Calculated properties

BaCu₃PSe₅ [P1̄] by DFT (r2SCAN) → formation energy from the elements -0.67 eV/atom